r2SCAN meta-GGA gives orthorhombic GdTiO<sub>3</sub> a mass per unit volume of 7.16 g/cm^3, an energy above the lowest-energy combination of other phases of 2 meV atom⁻¹ and a cohesion energy of 6.94 eV atom⁻¹.
HSE06 hybrid DFT predicts that Nb8V2Tc4O7 [P4/mmm] has a calculated band-gap energy of 0.00 eV.